Calculated properties

crystal & symmetry & case & theory & result \\
\hline
SbF3 & Ama2 & at 1 GPa & evGW0@r²SCAN & calculated E_g^dir 7.824 eV \\
Al6PSb5 & Pmm2 & - & r2SCAN meta-GGA & calculated E_g^dir 1.022 eV \\
LuO2 & C2/m & - & PBEsol+D3(BJ) & calculated E_g^dir 3.507 eV \\
PtZnGe4N4 & P42/mcm & - & HISS & calculated E_g^dir 3.072 eV; direction-averaged hole mass m_h (harmonic mean) 1.630 m₀ \\